Computed values

| Formula | Symmetry | Functional | Remark | E_form [eV/atom] | observed |
|---|---|---|---|---|---|
| ThIrCd | P-62m | r2SCAN | - | -0.67 | - |
| ScIn2AlO6 | R3 | PBE | doubtful: it includes the strain energy of another functional's geometry | -2.32 | - |
| Hg3Zn2CdS3Se3 | P31m | MACE-MPA-0 (machine-learned potential) | - | -0.43 | - |
| KRbAgAlF6 | F-43m | LDA | - | -2.96 | - |
| beta-Ge3N4 | P6_3/m | LDA | doubtful: it includes the strain energy of another functional's geometry | -0.46 | Ge3N4 (phase not stated): formation enthalpy -68.2 kJ/mol (298 K) |
| rhombohedral SbI3 | R-3 | r2SCAN | doubtful: it includes the strain energy of another functional's geometry | -0.57 | formation enthalpy -100.4 kJ/mol (hexagonal, 298 K) |
| VGe2As | R3m | PET-OMAD-S (machine-learned potential) | doubtful: it includes the strain energy of another functional's geometry | 0.09 | - |
| In4Bi3P | I4mm | PBE | - | 0.06 | - |
| TiZrO4 | P2_1/c | vdW-DF-cx | doubtful: it includes the strain energy of another functional's geometry | -3.37 | TiZrO4 (Pbcn): formation enthalpy -2024.1 kJ/mol (298 K) |
| LiPd2Cu | Fm-3m | PET-MAD-S 1.6 (machine-learned potential) | - | -0.30 | - |
| Hf2Ta3 | C2/m | LDA | - | 0.09 | - |
| Lu3ScAu4Sn4 | P-43m | r2SCAN+rVV10 | - | -0.89 | - |
| K2Na3Cl5 | I4/mmm | PBEsol | - | -1.88 | - |
| Zn2SnGeS6 | R3 | PBE+D3(BJ) | - | -0.46 | - |
| Ti3W3Al2C4 | P-3m1 | PBEsol | doubtful: it includes the strain energy of another functional's geometry | -0.39 | - |
| Y2AgAuTi4O12 | Pm | PBEsol | - | -2.73 | - |